Computed values

Formula, Symmetry, Case, Functional, Remark, Isotropic hf interaction constant a of ⁶⁹Ga [MHz], Anisotropic part (A∥ − a_iso)/2 of the ⁶⁹Ga hyperfine interaction [MHz]
wurtzite GaN, P63mc, "Mg on Ga's site next to Mn on Ga's site, charge 0, spin 3/2, about Cs symmetry, nucleus: Ga with 4 N at 1.94 to 1.98 Å, 3.17 Å from the atom with the most spin, mean of 2 alike", r2SCAN on HSE06 geometries, the isotropic part lacks core polarization; in a test radical the isotropic part was over 25% off the all-electron value, 14.1, 0.74
β-Ga2O3, C2/m, "Cd on Ga's site, charge 0, spin 1/2, on the Ga site with 6 O at a mean 2.00 Å, about C1 symmetry, nucleus: Ga with 4 O at 1.82 to 1.88 Å, 1.88 Å from the atom with the most spin", HSE06 hybrid DFT, the isotropic part lacks core polarization, -60.3, 1.51
zinc-blende GaAs, F-43m, "Ga on As's site next to a vacancy of As, charge 0, spin 1/2, about C1 symmetry, nucleus: Ga with 3 As at 2.50 to 2.63 Å and 1 Ga at 2.80 Å, 5.2 Å from the atom with the most spin", HSE06 hybrid DFT, the isotropic part lacks core polarization, -62.4, -1.22